First-principles data

| formula | symmetry | theory | heat of formation [eV per atom] |
|---|---|---|---|
| LiMnNiSi | P4/nmm | DFT-r2SCAN | -0.35 |